Computed values

r²SCAN gives Ni<sub>7</sub>Ga<sub>3</sub> in C2/m, #12 a stiffness matrix element C<sub>11</sub> of 322 GPa, a stiffness matrix element C<sub>12</sub> of 161 GPa, a stiffness matrix element C<sub>13</sub> of 111 GPa, a stiffness matrix element C<sub>22</sub> of 271 GPa, a stiffness matrix element C<sub>23</sub> of 162 GPa and a stiffness matrix element C<sub>33</sub> of 307 GPa. r²SCAN+rVV10 gives SbTe<sub>2</sub>Se<sub>6</sub> in C2/m, #12 a stiffness matrix element C<sub>44</sub> of 12.1 GPa, a stiffness matrix element C<sub>55</sub> of 19.2 GPa, a stiffness matrix element C<sub>66</sub> of 17.5 GPa, a stiffness matrix element C<sub>15</sub> of 8.4 GPa, a stiffness matrix element C<sub>25</sub> of 5.9 GPa and a stiffness matrix element C<sub>35</sub> of 12.9 GPa. r²SCAN+rVV10 gives C<sub>8</sub>H<sub>18</sub>N<sub>2</sub>S in P-1, #2 a stiffness matrix element C<sub>44</sub> of 5.5 GPa, a stiffness matrix element C<sub>55</sub> of 3.7 GPa, a stiffness matrix element C<sub>66</sub> of 5.7 GPa, a stiffness matrix element C<sub>14</sub> of 1.2 GPa, a stiffness matrix element C<sub>15</sub> of 0.2 GPa and a stiffness matrix element C<sub>16</sub> of -1.3 GPa. r²SCAN predicts that Ag<sub>4</sub>Al<sub>7</sub> in C2/m, #12 has a stiffness matrix element C<sub>11</sub> of 159 GPa, a stiffness matrix element C<sub>12</sub> of 65.7 GPa, a stiffness matrix element C<sub>13</sub> of 79.1 GPa, a stiffness matrix element C<sub>22</sub> of 155 GPa, a stiffness matrix element C<sub>23</sub> of 72.8 GPa and a stiffness matrix element C<sub>33</sub> of 151 GPa. r²SCAN+rVV10 predicts that Mn(O<sub>2</sub>)F<sub>4</sub> in P-1, #2 has a stiffness matrix element C<sub>44</sub> of 9.2 GPa, a stiffness matrix element C<sub>55</sub> of 6.5 GPa, a stiffness matrix element C<sub>66</sub> of 12.8 GPa, a stiffness matrix element C<sub>14</sub> of 7.8 GPa, a stiffness matrix element C<sub>15</sub> of 3.6 GPa and a stiffness matrix element C<sub>16</sub> of 1.0 GPa. r²SCAN gives Ti<sub>3</sub>C<sub>2</sub>Bi in P6<sub>3</sub>/mmc, #194 a stiffness matrix element C<sub>11</sub> of 294 GPa, a stiffness matrix element C<sub>12</sub> of 122 GPa, a stiffness matrix element C<sub>13</sub> of 66.4 GPa, a stiffness matrix element C<sub>33</sub> of 223 GPa and a stiffness matrix element C<sub>44</sub> of 61.8 GPa. r²SCAN predicts that cotunnite-type CaH<sub>2</sub> has a stiffness matrix element C<sub>11</sub> of 93.2 GPa, a stiffness matrix element C<sub>12</sub> of 19.3 GPa, a stiffness matrix element C<sub>13</sub> of 23.1 GPa, a stiffness matrix element C<sub>22</sub> of 99.7 GPa, a stiffness matrix element C<sub>23</sub> of 30.5 GPa and a stiffness matrix element C<sub>33</sub> of 103 GPa. r²SCAN gives Ca<sub>2</sub>PtCu<sub>2</sub> in Immm, #71 a stiffness matrix element C<sub>11</sub> of 140 GPa, a stiffness matrix element C<sub>12</sub> of 79.8 GPa, a stiffness matrix element C<sub>13</sub> of 34.6 GPa, a stiffness matrix element C<sub>22</sub> of 127 GPa, a stiffness matrix element C<sub>23</sub> of 41.8 GPa and a stiffness matrix element C<sub>33</sub> of 90.0 GPa. r²SCAN gives Ca2P2O7 in C2/m a stiffness matrix element C<sub>11</sub> of 210 GPa, a stiffness matrix element C<sub>12</sub> of 47.4 GPa, a stiffness matrix element C<sub>13</sub> of 67.2 GPa, a stiffness matrix element C<sub>22</sub> of 150 GPa, a stiffness matrix element C<sub>23</sub> of 87.0 GPa and a stiffness matrix element C<sub>33</sub> of 138 GPa. r²SCAN predicts that Fe<sub>5</sub>Pt<sub>4</sub>Au in P4/mmm, #123 has a stiffness matrix element C<sub>11</sub> of 366 GPa, a stiffness matrix element C<sub>12</sub> of 87.2 GPa, a stiffness matrix element C<sub>13</sub> of 160 GPa, a stiffness matrix element C<sub>33</sub> of 284 GPa, a stiffness matrix element C<sub>44</sub> of 94.2 GPa and a stiffness matrix element C<sub>66</sub> of 43.7 GPa. r²SCAN gives Pd<sub>6</sub>Au<sub>2</sub>BP in R-3, #148 a stiffness matrix element C<sub>15</sub> of 16.8 GPa. r²SCAN+U gives Sr3Ti2MoO9 in C2/m a stiffness matrix element C<sub>46</sub> of 24.6 GPa.